W2MoGeC4 (P3m1) by PBEsol → E$_{form}$ 0.55 eV per atom
HfSeH$_2$ (R3m) by vdW-DF-cx → E$_{form}$ -0.89 eV per atom
hafnium titanium sulfide (HfTiS$_4$) (Pmn2$_1$) by r2SCAN → E$_{form}$ -1.52 eV per atom
Cu$_2$In intermetallic (R3m) by r2SCAN → E$_{form}$ 0.22 eV per atom [observed: Cu2In (η, P63/mmc): formation enthalpy -24 kJ/mol, or -0.0829 eV/atom]
ZrRhAuZn intermetallic (I$\bar{4}$m2) by SCAN (remark: doubtful: it includes the strain energy of another functional's geometry) → E$_{form}$ -0.69 eV per atom
HfTi2B6 (P6/mmm) by HSE06 → E$_{form}$ -1.11 eV per atom
In$_2$Al$_2$P$_3$Sb (Pmm2) by rev-vdW-DF2 (remark: doubtful: it includes the strain energy of another functional's geometry) → E$_{form}$ -0.29 eV per atom
KSbTe$_2$ (C2/c) by r2SCAN → E$_{form}$ -0.61 eV per atom